Simulation summary

With r2SCAN+rVV10, we obtain for a (100)-oriented ordered Mg0.25Hg0.75Se surface [P-43m] a valence band maximum below the vacuum level of 5.83 eV.

With r2SCAN, intrinsic part, bands filled at 300 K, we obtain for BiSb3 [R3m] a σSH (r2SCAN) of 507 ħ/e S/cm and a r²SCAN intrinsic SHC for a spin current polarized along its flow direction of 230 ħ/e S/cm.

Calculations on a (010)-oriented Ga2Rh3Sc surface [Cmmm] with r2SCAN yield an E_surf of 1.67 J m⁻².

Calculations on ReRuSi2 [Fm-3m] with PBEsol yield a net spin moment of 0.00 Bohr magnetons per atom.

Calculations on BeCo2N2 [Pm] with r2SCAN yield a largest atom-resolved magnetic moment of 2.01 μB and a saturation magnetic polarisation Js of 0.00 T.

With r2SCANh, we obtain for ZnMo3Te2Se2 [P-1] a cell volume per atom of 22.2 Å³ per atom.

Calculations on CuIn7Se10 [P1] (temperature: 300) with Boltzmann equation in PET-MAD, on a structure that the potential relaxed and DFT didn't yield a direction-averaged lattice thermal conductivity at 300 K from the phonon BTE with a machine-learning interatomic potential of 1.20 W/m-K, a phonon thermal conductivity in the direction of highest conductivity at 300 K from Boltzmann transport calculations with an ML potential of 1.44 W/m-K, a lattice contribution to the thermal conductivity at 300 K, minimized over direction (Boltzmann equation, ML interatomic potential) of 0.96 W/m-K, an anisotropy factor κ_lat(max)/κ_lat(min) at T = 300 K from the BTE with MLIP force constants of 1.50, a Tr(κL)/3 of the isotope-pure crystal at 300 K from the phonon Boltzmann equation with an ML interatomic potential of 1.20 W/m-K and a mean ratio of phonon linewidth to phonon frequency at 300 K from the Boltzmann equation with MLIP force constants of 2.17 %.

With r2SCAN, we obtain for Al3CuGa2Mo2 [P-4m2] a calculated bandgap energy of 0.00 eV.

With r2SCAN, Reuss's bound at 300 K, we obtain for Mg4B6O13 [I-43m] a r2SCAN Reuss-averaged bulk modulus at 300 K of 176.2 GPa.

With r2SCAN+rVV10, we obtain for Al5Cu6Mn13Te24 [C222] a shear modulus μ of 15 GPa and an E of 41 GPa.

Calculations on CaCuSiSr [R3m] with r2SCAN+rVV10 (remark: the magnetic order is undecided) yield a largest atom-resolved magnetic moment of 0.04 μB, a saturation magnetic polarisation Js of 0.05 T and a magnitude of the spin polarisation P at the Fermi energy of 19 %.

Calculations on BaNbO6RbSn [F-43m] with DD-r2SCANH with spin-orbit coupling yield a calculated bandgap energy of 5.49 eV.

Calculations on CoPtO3 [R-3] (element: O, hole: whole) with r2SCAN, with a whole hole yield a first inflection point of the O K-edge with a full core hole of 530.6 eV, an O K-edge first-peak energy with a full core hole of 531.0 eV, a σ_abs at the first O K-edge XAS peak (FCH) of 1.821 Mb and an energy of the strongest O K-edge peak (full core hole) of 531.0 eV.

With r2SCAN, we obtain for 2H-NbSe2 [P63/mmc] (remark: the magnetic order is undecided) a net spin moment of 0.30 Bohr magnetons per atom.

Calculations on CuInSTe [I212121] with HSE06 yield a calculated bandgap energy of 0.81 eV.

Calculations on AlMnSi [P4/nmm] (gap: own, wavelength: 365, period: 100, width: 30, height: 150) with r2SCAN+rVV10, with independent particles yield a film n at 365 nm of 4.34 and a film extinction coefficient at 365 nm of 2.65.

With scattering in proportion to the density of states in r2SCAN with spin-orbit coupling, we obtain for HfMoSSeTe2 [P-3m1] (temperature: 300) an undoped Seebeck coefficient at 300 K (scattering rate proportional to the DOS) of -71 uV/K.

With HSE06, we obtain for KMgAs [P4/nmm] a calculated smallest valence-to-conduction band separation at the same k-point of 2.00 eV.

Calculations on LiAlW2N4 [Pnnm] with r2SCAN yield a mass density of 10.49 g/cc, an energy above the lowest-energy combination of other phases of -59 meV atom⁻¹ and a cohesion energy of 6.07 eV per atom.

With r2SCAN+D4, we obtain for AsGe2Si [R-3m] a lattice thermal conductivity along the most conductive direction at 300 K (BTE, r2SCAN) of 37.29 W/m-K.

Calculations on Bi2FeGaO6 [R3] with r2SCAN+U yield a net spin moment of 0.00 Bohr magnetons per atom.

With r2SCAN, we obtain for HfN2Sc [P4/mmm] a formation energy per atom of -2.11 eV per atom.

Calculations on LiAgCl2 [Fd-3m] with r2SCAN+rVV10 yield a mass density of 4.09 g/cc, an energy above the lowest-energy combination of other phases of 24 meV atom⁻¹ and a cohesion energy of 3.23 eV per atom.

With harmonic phonons in HSE06 (as a correction to r2SCAN's), we obtain for TlPbZrTaO6 [Aem2] (element: Zr) a one-dimensional root-mean-square displacement of zirconium at 0 K (HSE06) of 0.0331 Å and a one-dimensional root-mean-square displacement of zirconium at 298 K (HSE06) of 0.066 Å.

Calculations on OsPaSb [F-43m] with r2SCAN yield a bulk modulus of 154 GPa.

Calculations on CaLaSe2 [P4/mmm] with r2SCAN yield a cell volume per atom of 27.5 Å³ per atom.

With r2SCAN with the coupling to phonons, we obtain for scandium dodecaboride [I-42m] (spin-orbit: if heavy) a Sommerfeld constant from r2SCAN with any spin-orbit coupling correction included of 4.07 mJ/(mol K²).

Calculations on a (10-14)-oriented sodium bismuth sulfide surface [R-3m] with r2SCAN yield a valence band maximum below the vacuum level of 5.00 eV.

With r2SCAN+rVV10, we obtain for a (0001)-oriented Br2STh2 surface [R-3m] an E_surf of 0.13 J m⁻².

Calculations on CuHfTi2 [P4/mmm] with r2SCAN yield a formation energy per atom of 0.06 eV per atom.

Calculations on MgO6TiW [R3] with r2SCAN yield a cell volume per atom of 11.5 Å³ per atom.

Calculations on a (111)-oriented Al2FePt surface [P4/mmm] with r2SCAN yield an E_surf of 1.57 J m⁻².